DFT results

When the gas-phase reaction Co(mmp)2 → Co(mmp) + mmp (mmp: 1-methoxy-2-methyl-2-propoxo) is calculated with ωB97M-V//PBE0-D3(BJ) (remark: not checked against measurements; a ground state's spin is unsure; spin-contaminated), the bond dissociation enthalpy at 298 K is 449.5 kJ/mol, the Gibbs energy of reaction at 298 K and 1 bar is 386 kJ/mol, the Gibbs energy of reaction at 500 K and 1 bar is 341 kJ/mol and the Gibbs energy of reaction at 700 K and 1 bar is 296 kJ/mol.